Calculated properties

Formula, Case, Theory, Remark, Result
"amorphous mixed oxide of indium, gallium and zinc in the atomic proportions 4:2:3", "O atom (bonded to 3 In and 1 Zn at 2.00 to 2.32 Å), sample 5, generated by quenching, no defect introduced", LAK on r2SCAN geometries, such values missed their lab check; a learned potential made the glass, quadrupole coupling C_Q of ¹⁷O 2.94 MHz
a 5-atom Ta cluster on bare TiC(100), lowest flat-lying form, r2SCAN+rVV10, -, shortest Ta-Ta distance within the cluster 2.49 Å; shortest distance to a surface C atom 1.99 Å; net Bader charge on the cluster 2.18 e; net Hirshfeld spin moment on the cluster 1.3 μB; adhesion energy against the free cluster frozen in this shape (positive if bound) 17.24 eV
bare C-type (bixbyite) In₂O₃(111), "etch step F2(g) → F (on 1 In and 1 O) + F (on 2 In) (F2 breaking its F-F bond), simulation box with 1.78 nm² in-plane area", HSE06-D3(BJ)//r2SCAN+rVV10, -, "computed gap of the thin slab with its surface states (before the step) 2.35 eV; highest occupied level of the slab (before the step, relative to vacuum) -7.22 eV; lowest unoccupied level of the slab (before the step, relative to vacuum) -4.87 eV; computed gap of the thin slab with its surface states (with the products adsorbed) 2.37 eV"
adsorbed CH₃C(C)N on Co(0001), -, rev-vdW-DF2, this method missed its lab check, "formation energy (against CH4(g), NH3(g) and H2(g)) 3.30 eV"
wurtzite-structure Al₀.₇₅Sc₀.₂₅N with 8.33% of its cation sites occupied by Ga, "(0001) film, equibiaxial strain -2%, one SQS realization, cell contents Al₃₂Sc₁₂Ga₄N₄₈", GGA-PBEsol, not checked against measurements, lattice constant a 3.164 Å; lattice constant c 5.123 Å
"InGaZnO₄ (amorphous, low density, 5.24 g/cm³)", "O atom (bonded to 3 In; 3.49 Å from the defect) at an O vacancy holding two H (charge 0; as two H on metals; the missing O was bonded to 2 In and 1 Ga; nearest metals Ga at 1.8 Å, In at 2.3 Å, In at 2.4 Å, Ga at 3.2 Å and Ga at 3.4 Å)", HSE06 on r2SCAN geometries, such values missed their lab check; a learned potential made the glass, quadrupole coupling C_Q of ¹⁷O 6.02 MHz
amorphous Si3N4 with 4.3 NH2 and 4.3 NH per nm², "reaction [C5H7O2]* + HfCp2Cl2 → Cl* + [C5H7O2]Hf(C5H5)2Cl (HfCp2Cl2 = dichlorobis(cyclopentadienyl)hafnium) at a full inhibitor layer of acetylacetone (enol) (bound by Hacac + NH2* → C5H7O2* + NH3; 3.4 per nm²), less one molecule per cell,, 1.16 nm² cell, gas at 10 Pa", transition-state theory on r2SCAN+rVV10, "not checked against measurements; a higher saddle may lie on the way; a spectator ligand has slipped on or left its metal; from a constrained structure, not a true saddle; its edge-sharing tetrahedra may be unusually reactive; one patch of a glass that a learned potential made; the slab has a lower form; with estimated vibrations", "log10 of the net rate per site in s⁻¹, ignoring competing reactions (150 °C) -36.5; log10 of the net rate per site in s⁻¹, ignoring competing reactions (250 °C) -30.0; log10 of the net rate per site in s⁻¹, ignoring competing reactions (350 °C) -25.5"
gaseous Si(NHSiMe3)⁻, anion of: (trimethylsilylamido)silicon, ωB97M-V//ωB97X-D3(BJ), a ground state's spin is unsure, ground-state spin multiplicity 3
breaking of the silicon-silicon bond in Si(SiH₃)₂(OH)-SiH₃ (a molecular model of silicon) by the OH⁻ ion in water, "extra explicit waters: 3, etchant: 1 M, mechanism: associative", ωB97M-V/SMD//B3LYP-D4, this method missed its lab check, "Gibbs energy barrier at 25 °C (largest rise from the reactants or any minimum reached first) 49.0 kJ/mol; log10 of the Eyring rate per bond in s⁻¹ (25 °C, 1 mol/L of etchant) 4.2; log10 of the second-order Eyring rate constant per bond in L mol⁻¹ s⁻¹ (25 °C, dilute limit) 6.9"
OH-terminated amorphous Ta₂O₅ (4.7 OH nm⁻²), "reaction O-[C5H13O2Si]* + MoO2Cl2 → O-MoOCl2(O[C5H13O2Si])* at a full inhibitor layer of trimethoxy(propyl)silane (bound by Si(nPr)(OMe)3 + H* → SiC5H13O2* + CH4O; 1.6 per nm²), A = 1.27 nm², P = 10 Pa", transition-state theory on optB88-vdW//r2SCAN+rVV10, not checked against measurements; one patch of a glass that a learned potential made; the slab has a lower form; with estimated vibrations, log10 of the rate constant of the reaction from the adsorbed state in s⁻¹ (400 °C) 2.6
amorphous oxide of In and Zn in the atomic ratio 1:1, "O atom (neighbours Zn at 1.93 Å (which has 4 O), Zn at 1.96 Å (4 O), Zn at 2.01 Å (4 O), In at 2.22 Å (6 O)), melt-quench model no. 3, without defects, 1 eV smearing, energy calibration from the experimental ZnO peak position", r2SCAN with half a core hole, not checked against measurements; a learned potential made the glass, peak cross-section of the O K-edge absorption (1st of 2 peaks) 1.21 Mb; peak cross-section of the O K-edge absorption (2nd of 2 peaks) 0.37 Mb
scission of CH₂C* into CHC* and H* on γ-TiAl(110) terminated by Al, -, optB88-vdW//rev-vdW-DF2, the same calculation in rev-vdW-DF2 missed its lab check, activation barrier from the adsorbed reactant 0.64 eV